Simulation summary

1. cubic CTa, point defect Au<sub>Ta</sub>: RPBE (remark: not checked against measurements) isotropic principal value of the elastic dipole (positive if it expands the crystal) 8.8 eV